Task: estimate the DFT (PBEsol) result for the Cu_6 cluster on α-cristobalite SiO2(101) (4.9 Si-H/nm²) (lowest-energy structure found, unreacted with the surface) (remark: the same calculation in r2SCAN+rVV10 missed its lab check; rests on an intact structure that is metastable against reacting with the surface; the program warned about an electronic state; a cluster changed between flat and heaped in this method; the flat form isn't level).
Answer: energy to detach one atom as an isolated adatom 3.32 eV

Task: estimate the RPBE//r2SCAN+rVV10 result for the removal of one surface atom as AlH3(g) on initially bare Al(100), after adsorbing 6.3 H per nm² (1.27 nm² cell) (remark: not checked against measurements; an upper bound).
Answer: removal energy (at the easiest site found, with any ligands taken from the surface) 1.15 eV